Simulation summary

Task: estimate the r2SCAN result for Tl3Ag2NaS6 in C2/m.
Answer: Voigt–Reuss–Hill shear modulus 18.14 GPa, Hill Young's modulus EH 48.76 GPa, max. Γ phonon freq. (computed cell) 251.3 cm-1, ΔE_mix vs. R-3m AgTlS2 and R-3m NaTlS2 2.690 meV atom⁻¹, νH 0.344 and speed of sound (longitudinal, polycrystalline) 3.356 km s⁻¹

Q: What does MACE-MPA-0 (machine-learned potential) give for SnPdAu2(100) in I-4m2 (6.1 Å film)?
A: The γ_surf is 0.76 J/m².

Task: estimate the rev-vdW-DF2 result for a film with its surfaces parallel to the (001) planes of AgPd6Fe2 (about 8 Å thick (on the ordered crystal's own axes), with Ni for the outermost Fe).
Answer: workfunction 5.03 eV

Q: What does PBEsol give for an Au-for-Co substitution in C15 Co2Ti in Fd-3m (1 in 16)?
A: The a-axis length is 6.623 Å, the average distance from the dopant site to its 6 nearest neighbors is 2.452 Å and the relative change in mean atomic volume is 3.235 %.

Task: estimate the rMS-RPBEl result for Zr8Si in I4/mmm.
Answer: density of electronic states g(E) within roughly 0.2 eV on either side of the Fermi level 0.980 states/eV per atom

Q: What does RS-DDH give for Ga6N3P2As in C222?
A: The computed largest spacing between adjacent energy levels near the Fermi level is 1.470 eV and the computed gap between the highest occupied and lowest unoccupied levels is 1.470 eV.

Task: estimate the r2SCAN result for Ag3MnS4(100) in I-42m (14.0 Å film).
Answer: density of electronic states g(E) within roughly 0.2 eV on either side of the Fermi level 0.339 states/eV per atom, spin polarization ratio near the Fermi energy 77.48 % and maximum local spin moment 2.892 μ_B

Q: What does r2SCAN give for Sr2Ba2LiB3N6 in Fmmm?
A: The mh* (harmonic average over directions) is 0.797 mₑ.

Q: What does r2SCAN+SOC give for a Cl-for-C substitution (site 2 of 3) in Ti8C5 in R-3m (1 in 10)?
A: The density of electronic states g(E) within roughly 0.4 eV on either side of the Fermi level is 0.459 states/eV per atom.

Q: What does HISS+SOC give for PtRuHfSi2 in I-4m2?
A: The computed bandgap is 0.00 eV.

Q: What does PET-OMat-S (machine-learned potential) give for a La-for-Ba substitution in In2YBa in P4/mmm (1 in 8)?
A: The ΔE_sub is 0.03 eV.

Task: estimate the r2SCAN+D3(BJ)-ATM result for ordered Cd0.5Hg0.5Te(110) in I-42d (6.9 Å film).
Answer: conduction band minimum below the vacuum level 3.83 eV

Task: estimate the TM result for Hf3N4 in C2/m (remark: doubtful: it includes the strain energy of another functional's geometry).
Answer: E_f -1.75 eV/atom

Q: What does r2SCAN give for V4Cr5 in I4/mmm?
A: The computed bandgap is 0.00 eV.

Q: What does PBEsol+DMFT give for Co4WNb in F-43m?
A: The computed bandgap is 0.00 eV.

Q: What does N12 give for Mn substituting for Ru in LaYRu4 in F-43m (1 in 16)?
A: The density of electronic states g(E) within roughly 0.4 eV on either side of the Fermi level is 1.294 states/eV per atom, the spin polarization ratio near the Fermi energy is -1.20 % and the maximum local spin moment is 2.685 μ_B.